ScPtAs (space group F-43m); DFT-r2SCAN; 11 component of the elastic stiffness tensor in Voigt notation: 178 GPa; 12 component of the elastic stiffness tensor in Voigt notation: 106 GPa; 44 component of the elastic stiffness tensor in Voigt notation: 63.8 GPa
Mg-Pt-Zn compound MgPt6Zn5 (space group Immm); DFT-r2SCAN; electric field gradient (EFG) V_zz at magnesium nuclei: -0.78 ×10²¹ V/m²; asymmetry parameter η of the Mg EFG tensor: 0.10; Mg quadrupolar coupling constant C_Q (absolute value): 3.74 MHz; maximum magnesium nuclear quadrupole resonance (NQR) frequency: 1.12 MHz
V2O3F (space group Cmcm); r²SCAN+U; 44 component of the elastic stiffness tensor in Voigt notation: 90.4 GPa; 55 component of the elastic stiffness tensor in Voigt notation: 91.1 GPa; 66 component of the elastic stiffness tensor in Voigt notation: 40.4 GPa
Ca-Ir-Zn compound Ca3Ir2Zn (space group R-3c); DFT-r2SCAN; Ir–Zn nearest-neighbor distance: 2.43 angstrom; Ca–Ir nearest-neighbor distance: 2.94 angstrom
potassium strontium tantalum oxide KSr2TaO5 (space group Immm); DFT-r2SCAN; Sr quadrupolar coupling constant C_Q (absolute value): 46.3 MHz; maximum strontium nuclear quadrupole resonance (NQR) frequency: 7.55 MHz; electric field gradient (EFG) V_zz at tantalum nuclei: -18.1 ×10²¹ V/m²; asymmetry parameter η of the Ta EFG tensor: 0.48; Ta quadrupolar coupling constant C_Q (absolute value): 1386 MHz; maximum tantalum nuclear quadrupole resonance (NQR) frequency: 290 MHz
La-Zn-In compound La4ZnIn3 (space group P4/mmm); DFT-r2SCAN (remark: metallic, and in good metals electrons carry most of the heat); bulk modulus divided by modulus of rigidity: 2.06; longitudinal sound velocity: 3.50 km s⁻¹; speed of sound (transverse waves): 1.90 km s⁻¹; average speed of sound: 2.12 km s⁻¹; Debye temperature T_D: 203 K; κ_min: 0.42 W/(m K)
barium nickel carbide BaNiC2 (space group Amm2); DFT-r2SCAN; bulk modulus divided by modulus of rigidity: 1.64; longitudinal sound velocity: 5.45 km s⁻¹; speed of sound (transverse waves): 3.16 km s⁻¹; average speed of sound: 3.51 km s⁻¹; Debye temperature T_D: 417 K; κ_min: 1.0 W/(m K)
aluminum tin sulfide AlSnS2 (space group R-3m); DFT-r2SCAN; ε_1 at 633 nm: 0.82; imaginary part of the dielectric function at 633 nm: 8.2
Ag2Ni3(HPO4)(PO4)2 (space group Ima2); r²SCAN+U; hull distance: 42 meV/atom; volumetric mass density: 4.92 g cm⁻³
BaLaZn4 (space group Imm2); DFT-r2SCAN; E_form: -0.27 eV per atom
rubidium strontium cadmium iodide Rb2SrCdI6 (space group R-3); r²SCAN+rVV10; electric field gradient (EFG) V_zz at rubidium nuclei: 2.09 ×10²¹ V/m²; asymmetry parameter η of the Rb EFG tensor: 0.00; Rb quadrupolar coupling constant C_Q (absolute value): 6.73 MHz; maximum rubidium nuclear quadrupole resonance (NQR) frequency: 3.37 MHz; electric field gradient (EFG) V_zz at strontium nuclei: 1.66 ×10²¹ V/m²; asymmetry parameter η of the Sr EFG tensor: 0.00
NaEuP3O9 (space group P-1); DFT-r2SCAN; 2p orbital population per O atom (occupied states): 4.6; VBM-referenced center of mass of the occupied O 2p partial DOS: -7.72 eV
BaSrMgSbAs (space group Cmc21); r²SCAN+rVV10; 5p orbital population per Ba atom (occupied states): 6.0; VBM-referenced center of mass of the occupied Ba 5p partial DOS: -13.29 eV; 5s orbital population per Sb atom (occupied states): 1.8; VBM-referenced center of mass of the occupied Sb 5s partial DOS: -8.27 eV; 5p orbital population per Sb atom (occupied states): 4.9; VBM-referenced center of mass of the occupied Sb 5p partial DOS: -1.39 eV
Fe4Ni2GeSi (space group P-4m2); DFT-r2SCAN; d ln μ/d ln V of the magnetic moment μ: 0.60; bulk modulus: 197 GPa
SiSeS (space group P2_1/c); r²SCAN + SOC; energy separation of the spin-split valence bands: 0.00 meV; spin-splitting coefficient α_VB: 0.00 eV Å; conduction-electron spin splitting: 0.00 meV; conduction band spin splitting parameter α_c: 0.00 eV Å
Pb6Bi2Se2S7 (space group R-3m); r²SCAN+rVV10; 4p orbital population per Se atom (occupied states): 4.5; VBM-referenced center of mass of the occupied Se 4p partial DOS: -2.54 eV; 3p orbital population per S atom (occupied states): 4.7; VBM-referenced center of mass of the occupied S 3p partial DOS: -2.72 eV
In-Ga-Sn compound InGa3Sn3 (space group P6_3/m); DFT-r2SCAN; distance between nearest gallium atoms: 2.87 angstrom; Ga–Sn nearest-neighbor distance: 3.02 angstrom; In–Sn nearest-neighbor distance: 3.23 angstrom
barium zinc pyrophosphate (space group P-1); GW (G0W0 from r²SCAN); computed band-gap energy: 7.88 eV
YMg2Ni (space group Cmcm); DFT-r2SCAN; imaginary dielectric function ε_2 (interband only) at 3 eV: 6.7; imaginary dielectric function ε_2 (interband only) at 5 eV: 4.0
Sc-Mn-Zn compound Sc2MnZn3 (space group P6_3/mmc); DFT-r2SCAN; Zn quadrupolar coupling constant C_Q (absolute value): 7.60 MHz; maximum zinc nuclear quadrupole resonance (NQR) frequency: 2.17 MHz
magnesium cobalt rhodium carbide MgCoRh2C (space group P4/mmm); DFT-r2SCAN; DOS at E_F: 0.38 per eV per atom
Fe-Rh compound Fe15Rh (space group Pm-3m); DFT-r2SCAN; ε_1 at 633 nm: -0.76; imaginary part of the dielectric function at 633 nm: 20
Zr-Pd-Au compound Zr2Pd9Au (space group P4/mmm); DFT-r2SCAN; C_abs/V of a small sphere in water (400–700 nm): 10 μm²/μm³; C_abs/V of a small sphere in water (700–1350 nm): 4.3 μm²/μm³
SrSe2F10 (space group C2/c); r²SCAN+rVV10; 11 component of the elastic stiffness tensor in Voigt notation: 39.0 GPa; 12 component of the elastic stiffness tensor in Voigt notation: 22.8 GPa; 13 component of the elastic stiffness tensor in Voigt notation: 17.6 GPa; 22 component of the elastic stiffness tensor in Voigt notation: 84.5 GPa; 23 component of the elastic stiffness tensor in Voigt notation: 28.8 GPa; 33 component of the elastic stiffness tensor in Voigt notation: 46.6 GPa